Simulation summary

## L21 TiCu2Al, Ti-site vanadium, 25% V
PBEsol+SOC results
mean density of states in a window of roughly ±0.4 eV centred on EF: 0.552 states/eV per atom
largest local magnetic moment (spin contribution): 1.624 Bohr magnetons
maximum on-site orbital magnetic moment (absolute value): 0.033 Bohr magnetons

## Sr2ScPd7P3 (I-4m2), neutral P vacancy (5-fold site), 26-atom cell
r2SCAN results
mean density of states in a window of roughly ±0.4 eV centred on EF: 0.406 states/eV per atom

## Sc6Al2CO (Fm-3m), neutral Al self-interstitial, 30-atom cell
PBEsol results
mean density of states in a window of roughly ±0.4 eV centred on EF: 0.524 states/eV per atom

## Y3Rh8Ga (Cm), neutral missing Y atom (next to 3 Ga, 12 Rh and 1 Y), 36-atom cell
HSEsol results
mean density of states in a window of roughly ±0.4 eV centred on EF: 0.590 states/eV per atom

## YCu11Zn (P-1)
LDA results
mean density of states in a window of roughly ±0.4 eV centred on EF: 0.366 states/eV per atom

## monoclinic MoTe2
HSE06+D3(BJ) results
mean density of states in a window of roughly ±0.4 eV centred on EF: 0.234 states/eV per atom

## Hf2Zr2NbN5 (C2)
vdW-DF2 results
mean density of states in a window of roughly ±0.4 eV centred on EF: 0.367 states/eV per atom

## AuAl (P4/nmm), neutral C at an interstitial site, 32-atom cell
PBEsol results
mean density of states in a window of roughly ±0.4 eV centred on EF: 0.227 states/eV per atom

## Li8Pb3 (C2/m), Pb-site Cd (14-fold site), 1 in 9
r2SCAN results
mean density of states in a window of roughly ±0.4 eV centred on EF: 0.247 states/eV per atom

## BaIrP (P2_13), neutral missing Ba atom, 48-atom cell
PBEsol results
mean density of states in a window of roughly ±0.4 eV centred on EF: 0.381 states/eV per atom

## In3GaS4Te2 (Cm), As substituting for S (site 4 of 4), 1 in 12
optB88-vdW results
mean density of states in a window of roughly ±0.4 eV centred on EF: 0.156 states/eV per atom

## ordered Hf2.5Ti0.5CN2 (P-3m1), neutral missing Hf atom (site 2 of 3), 36-atom cell
r²SCAN+SOC results
mean density of states in a window of roughly ±0.4 eV centred on EF: 0.187 states/eV per atom

## NiAs-type AlAs (P6_3/mmc), Al-site Bi, 12.5% Bi
HSE06 results
mean density of states in a window of roughly ±0.4 eV centred on EF: 0.152 states/eV per atom

## HfV2B6 (P-31m)
PBEsol results
mean density of states in a window of roughly ±0.4 eV centred on EF: 0.406 states/eV per atom

## Mg4Co (C2/c), Mn substituting for Co, 1 in 6
WC results
mean density of states in a window of roughly ±0.4 eV centred on EF: 0.581 states/eV per atom
spin polarisation near the Fermi level: -34.78 %
net spin magnetic moment per cell: 7.772 Bohr magnetons
largest local magnetic moment (spin contribution): 3.429 Bohr magnetons

## body-centered cubic V
r²SCAN+rVV10 results
mean density of states in a window of roughly ±0.4 eV centred on EF: 1.595 states/eV per atom

## ordered Hf0.25Zr0.75C (R-3m)
rev-vdW-DF2 results
mean density of states in a window of roughly ±0.4 eV centred on EF: 0.158 states/eV per atom

## ordered In0.75Al0.25As0.25Sb0.75 (P3m1), As-site S, 1 in 4
BEEF-vdW results
mean density of states in a window of roughly ±0.4 eV centred on EF: 0.126 states/eV per atom

## W4Mo3CrC8 (Amm2)
r2SCAN results
mean density of states in a window of roughly ±0.4 eV centred on EF: 0.199 states/eV per atom

## Sr5Al6 (P-6m2)
OFR2 results
mean density of states in a window of roughly ±0.4 eV centred on EF: 0.583 states/eV per atom

## Ag6SnSb (P4/mmm), neutral missing Sb atom, 32-atom cell
PBEsol results
mean density of states in a window of roughly ±0.4 eV centred on EF: 0.296 states/eV per atom

## MgTa3Fe8 (Cm)
N12 results
mean density of states in a window of roughly ±0.4 eV centred on EF: 1.075 states/eV per atom
spin polarisation near the Fermi level: -11.06 %
largest local magnetic moment (spin contribution): 1.728 Bohr magnetons

## Zr5Ge3 (P6_3/mcm)
r2SCAN results
mean density of states in a window of roughly ±0.4 eV centred on EF: 0.494 states/eV per atom

## Mo3VS6Se2 (Pm), neutral missing Se atom (next to 1 Mo and 2 V), 24-atom cell
OFR2 results
remark: doubtful: the average over energy may be far from the value at the Fermi level itself, and can even change the other way
mean density of states in a window of roughly ±0.4 eV centred on EF: 0.221 states/eV per atom